| formula | space group | method | result |
|---|---|---|---|
| Hf(AsO4)Cl | P4/nmm | DFT (r2SCAN) | enthalpy of formation -2.26 eV per atom |
| Ca2Pd3Zn14 | R-3m | DFT (r2SCAN) | net spin moment 0.00 μ_B/atom |